First-principles data

F-covered α-cristobalite SiO$_2$(101), 4.9 F per nm², ligand transfer F* + SnCl2 → Cl* + SnFCl, which hands Cl to a top Si atom (originally bonded to 3 O and 1 F), simulation cell with a 1.63 nm² cross-section parallel to the surface
functional: transition-state theory on rev-vdW-DF2//r2SCAN+rVV10
remark: r2SCAN+rVV10 missed its lab check on barriers; a lower path may exist
log10 of the rate of passing over the activation barrier in s⁻¹ per available site, gas reactant at 1 Torr, 150 °C: -9.1
log10 of the rate of passing over the activation barrier in s⁻¹ per available site, gas reactant at 1 Torr, 250 °C: -7.2
log10 of the rate of passing over the activation barrier in s⁻¹ per available site, gas reactant at 1 Torr, 350 °C: -5.9
log10 of the rate coefficient in s⁻¹ for crossing the activation barrier from the adsorbed state, 150 °C: -2.0
log10 of the rate coefficient in s⁻¹ for crossing the activation barrier from the adsorbed state, 250 °C: 0.7
log10 of the rate coefficient in s⁻¹ for crossing the activation barrier from the adsorbed state, 350 °C: 2.6